Simulation summary

crystal & space group & functional & remark & formation energy [eV/atom] \\
\hline
ZrSnPtTe6 & Cm & r2SCAN+D3(BJ) & - & -0.50 \\
Cs2Ag2HfSe2S2 & C2, monoclinic & DFT (r2SCAN) & - & -1.21 \\
LaAgZnIn & F-43m & DFT (r2SCAN) & - & -0.41 \\
Y4TiAl5 & P4/mmm, tetragonal & DFT (LDA) & doubtful: it includes the strain energy of another functional's geometry & -0.40 \\
InAlTe2 & Cm, monoclinic & DFT-PBEsol & - & -0.31 \\
B4CO4 & I-4, tetragonal & DFT (LDA) & doubtful: it includes the strain energy of another functional's geometry & -2.02 \\
BaSrAu2P2 & Imm2 & PET-OMat-S (machine-learned potential) & - & -0.89 \\
LaAgAlSi2 & I4mm, tetragonal & DFT-PBEsol & - & -0.41 \\